{"compound": "Ga3PdSc3Si2", "space_group": "P-62m, #189", "method": "r2SCAN meta-GGA", "optical reflectivity R at 450 nm [%]": 53, "optical reflectivity R at 550 nm [%]": 52, "optical reflectivity R at 633 nm [%]": 52, "optical reflectivity R at 650 nm [%]": 51}
{"compound": "NbRhRuSn", "space_group": "I-4m2, #119", "method": "r2SCAN meta-GGA", "optical reflectivity R at 450 nm [%]": 57, "optical reflectivity R at 550 nm [%]": 55, "optical reflectivity R at 633 nm [%]": 55, "optical reflectivity R at 650 nm [%]": 54}
{"compound": "Ca4CuIn3", "space_group": "P4/mmm, #123", "method": "r2SCAN meta-GGA", "optical reflectivity R at 450 nm [%]": 52, "optical reflectivity R at 550 nm [%]": 54, "optical reflectivity R at 633 nm [%]": 65, "optical reflectivity R at 650 nm [%]": 66}
{"compound": "ordered Zr2.5Ti2.5Ge3", "space_group": "Amm2, #38", "method": "r2SCAN meta-GGA", "optical reflectivity R at 450 nm [%]": 47, "optical reflectivity R at 550 nm [%]": 53, "optical reflectivity R at 633 nm [%]": 53, "optical reflectivity R at 650 nm [%]": 53}
{"compound": "AlCCo2Fe", "space_group": "P4/mmm, #123", "method": "r2SCAN meta-GGA", "optical reflectivity R at 450 nm [%]": 42, "optical reflectivity R at 550 nm [%]": 47, "optical reflectivity R at 633 nm [%]": 51, "optical reflectivity R at 650 nm [%]": 52}
{"compound": "Pd3PtGa", "space_group": "Pnma", "method": "r2SCAN meta-GGA", "optical reflectivity R at 450 nm [%]": 56, "optical reflectivity R at 550 nm [%]": 61, "optical reflectivity R at 633 nm [%]": 64, "optical reflectivity R at 650 nm [%]": 64}
{"compound": "As3Ca2Cu4P", "space_group": "P-4m2, #115", "method": "r2SCAN meta-GGA", "optical reflectivity R at 450 nm [%]": 39, "optical reflectivity R at 550 nm [%]": 35, "optical reflectivity R at 633 nm [%]": 33, "optical reflectivity R at 650 nm [%]": 36}
{"compound": "Ir7Sc3Si4", "space_group": "C2/m, #12", "method": "r2SCAN meta-GGA", "optical reflectivity R at 450 nm [%]": 49, "optical reflectivity R at 550 nm [%]": 50, "optical reflectivity R at 633 nm [%]": 53, "optical reflectivity R at 650 nm [%]": 53}